Calculated properties

Compound	System	Functional	Remark	Core-level Hf 4f7/2 binding-energy shift (relative to the substrate's own line) [eV]
hydroxylated m-HfO2(001) slab with 7.6 bridge-bonded OH per nm² of surface	surface Hf atom (bonded to 5 O, and to F of the adsorbate; 1.2 Å below the adsorbate-free surface's top heavy atom) beside reacted XeF2 (split into Xe (with no bond to the surface) and 2 × F (on Hf)), surface coverage 0.95 nm⁻²	HSE06 ΔSCF on r2SCAN+rVV10 geometries	its lab check passed, but had no case like this; other products may be lower; less sure for a transition metal in a compound	0.50